Computed values

Compound & Symmetry & System & Method & Result \\
\hline
tetragonal AgInS2 & - & element: H & HSE06+D3 & mean hydrogen binding energy at interstitial sites -0.27 eV; volumetric swelling on hydrogen uptake 12.5 %; calculated E_g after H filling 2.53 eV \\
PdPt7 & Fm-3m, no. 225 & element: H & DFT (r2SCAN) & mean hydrogen binding energy at interstitial sites -0.21 eV; volumetric swelling on hydrogen uptake 19.7 %; incorporated H content x (atoms/f.u.) 6 \\
Sc4GeS2 & Cmcm, no. 63 & element: H & DFT (r2SCAN) & mean hydrogen binding energy at interstitial sites 1.12 eV; volumetric swelling on hydrogen uptake 0.4 %; incorporated H content x (atoms/f.u.) 1; energy above the convex hull of competing phases when fully loaded with hydrogen 13 meV atom⁻¹ \\